The band of the O-H stretch of weakly hydrogen-bonded OH bonded to Si (the lower in wavenumber of 2 such; one mode per cell) at the reacting site after the step O-Ru(C5H5)* + HCOOH → O-Ru(O2CH)* + CpH (earlier: RuCp2 binds at O-H and loses Cp as CpH) on hydroxylated α-cristobalite SiO2(101) (single silanols, 4.9 OH/nm²) (1.6 nm² supercell) was studied in rev-vdW-DF2 (remark: the product may have lower forms), where its average length of the bonds undergoing the stretching vibration equals 0.981 Å.
The band of the antisymmetric Hf-O stretch of O bonded to three Hf and Mo (mixed with the Hf-O stretch of OH bonded to two Hf; the higher in wavenumber of 2 such; one mode per cell) at the reacting site after the step O-H* + MoF6 → O-MoF5* + HF on hydroxylated m-HfO2(-111) (2.3 terminal OH and 2.3 μ-OH per nm²) (1.3 nm² supercell) was studied in PBEsol (remark: other bonds also changed, which the equation doesn't show; the product may have lower forms), where its average length of the bonds undergoing the stretching vibration equals 2.236 Å.
Within r2SCAN+rVV10, the band of the antisymmetric N-H stretch of NH2 bonded to Hf (3 modes per cell) at the reacting site before the step N-H* + N-Hf(NH2)3* → (N)2Hf(NH2)2* + NH3 (earlier: HfCl4 binds at N-H and loses Cl as HCl, then NH3 replaces the grafted group's Cl with NH2, releasing HCl (three times)) on β-Si3N4(0001) (NH2: 6.0 nm⁻², NH: 6.0 nm⁻²) (1.5 nm² supercell) is found to have an average length of the bonds undergoing the stretching vibration of 1.013 Å and a Cartesian spring constant between the bonded atoms along the internuclear axis of 41.3 eV/Å².
Within r2SCAN+rVV10, the band of the symmetric C-H stretch of CH3 bonded to Al (one mode per cell) at the reacting site before the step Cl* + AlMe2* → AlMe2Cl (earlier: AlMe2Cl monomer dissociates at its bond to Cl) on clean Ir(111) surface (1.0 nm² supercell) is found to have an average length of the bonds undergoing the stretching vibration of 1.094 Å and a Cartesian spring constant between the bonded atoms along the internuclear axis of 30.1 eV/Å².
The band of the symmetric N-C stretch of CH3 bonded to N (5 modes per cell) at the reacting site after the step Ta(NMe2)5 → Ta(NMe2)4* + NMe2* on clean Ru(0001) surface (1.0 nm² supercell) was studied in rev-vdW-DF2 (remark: the product may have lower forms), where its average length of the bonds undergoing the stretching vibration equals 1.464 Å.
The band of the O-H stretch of weakly hydrogen-bonded OH bonded to two Al (2 modes per cell) at the reacting site before the step O-H* + (O)2MoF4* → (O)3MoF3* + HF (earlier: MoF6 binds at O-H and loses F as HF, then the grafted group loses F as HF to another O-H) on hydroxylated α-Al2O3(0001), with 15.3 bridging OH per nm² (1.4 nm² cell) was studied in PBEsol, where its average length of the bonds undergoing the stretching vibration equals 0.973 Å.
The band of the C-C stretch of CH bonded to two C (mixed with the bend of CH bonded to two C; the 2nd highest in wavenumber of 4 such; one mode per cell) at the reacting site after the step Si-H* + SiPh(OMe)3 → Si-SiPh(OMe)2* + MeOH on Si(100)-(2×1):H with one H bonded to each Si of every dimer (1.2 nm² supercell) was studied in PBEsol (remark: the product may have lower forms), where its average length of the bonds undergoing the stretching vibration equals 1.396 Å.
The band of the C-H stretch of CH3 bonded to N (the highest in wavenumber of 3 such; 2 modes per cell) at the reacting site after the step SiMe3(NMe2) → SiMe3* + NMe2* on uncovered MgO(100) (1.4 nm² supercell) was studied in HSE06-D3(BJ) (remark: the product may have lower forms), where its average length of the bonds undergoing the stretching vibration equals 1.095 Å.
Within PBEsol, the band of the antisymmetric C-H stretch of CH2 bonded to C and N (2 modes per cell) at the reacting site before the step O-SiH2(NEt2)* + H2O → O-SiH2(OH)* + HNEt2 (earlier: SiH2(NEt2)2 binds at O-H and loses NEt2 as HNEt2) on amorphous InGaZnO4 with 6.9 OH per nm² (1.2 nm² cell) (remark: one small patch, and a learned potential made the glass) is found to have an average length of the bonds undergoing the stretching vibration of 1.107 Å.
The band of the Ti-O stretch of O bonded to Mo and Ti (mixed with the Mo-O stretch of O bonded to Mo and Ti; the higher in wavenumber of 2 such; one mode per cell) at the reacting site after the step MoO2Cl2 → MoO2Cl* + Cl* on uncovered TiN(100) (1.2 nm² supercell) was studied in PBEsol (remark: the product may have lower forms), where its average length of the bonds undergoing the stretching vibration equals 1.974 Å.
The band of the symmetric Mo-C stretch of CH2 bonded to C and three Mo (mixed with the skeletal bend at CH2 bonded to C and three Mo; skeletal bend at Mo bonded to C and 10 Mo; one mode per cell) at the reacting site after the step ZnEt2 → ZnEt* + Et* on clean Mo(110) surface (1.1 nm² supercell) was studied in PBEsol (remark: the product may have lower forms), where its average length of the bonds undergoing the stretching vibration equals 2.255 Å.
The band of the C-O stretch of CO bonded to Ni (one mode per cell) at the reacting site after the step Ni(CO)4 → Ni(CO)3* + CO* on clean Rh(111) surface (1.0 nm² supercell) was studied in rev-vdW-DF2 (remark: the product may have lower forms), where its average length of the bonds undergoing the stretching vibration equals 1.146 Å.
Within r2SCAN+rVV10, the band of the Hf-Cl stretch of Cl bonded to Hf and W (mixed with the W-O stretch of O bonded to Hf and two W; one mode per cell) at the reacting site after the step HfCl4 → HfCl3* + Cl* on W(110) covered by half a monolayer of O in 3-fold hollow sites with (2×1) periodicity (1.1 nm² supercell) (remark: the product may have lower forms) is found to have an average length of the bonds undergoing the stretching vibration of 2.440 Å, a Cartesian spring constant between the bonded atoms along the internuclear axis of 7.7 eV/Å² and a band composition (share of the assigned motion) of 61 %.
The band of the O-H stretch of weakly hydrogen-bonded OH bonded to Al (3 modes per cell) at the reacting site before the step O-H* + Hf(NMe2)4 → O-Hf(NMe2)3* + HNMe2 on AlN(10-10), with one OH on each top Al and one H on each top N (0.9 nm² cell) was studied in PBEsol, where its average length of the bonds undergoing the stretching vibration equals 0.977 Å.
The band of the antisymmetric Mo-Cl stretch of Cl bonded to Cu and Mo (one mode per cell) at the reacting site after the step MoO2Cl2 → MoOCl2* + O* on bare Cu(111) (0.9 nm² cell) was studied in PBEsol (remark: the product may have lower forms), where its average length of the bonds undergoing the stretching vibration equals 2.297 Å.